Calculated properties

| crystal | symmetry | method | remark | result |
|---|---|---|---|---|
| CrWTiHf<sub>2</sub>N<sub>5</sub> | Imm2 | HSE06 | doubtful | calculated band gap 0.00 eV |
| CrAu<sub>4</sub>Mg<sub>3</sub> | I4/mmm | SevenNet-l3i5 (machine-learned potential) | not the ground state; doubtful: it relaxed to a cell whose proportions differ from the given one's by over 8% | formation energy per atom -0.40 eV atom⁻¹ |
| monoclinic violet tungsten oxide | - | HSE12 | - | density of electronic states g(E) within roughly 0.4 eV on either side of the Fermi level 0.144 states/eV per atom |
| OF2 | P42/mnm | DD-r²SCANH | - | calculated lowest direct band-gap energy E<sub>dir</sub> 3.731 eV |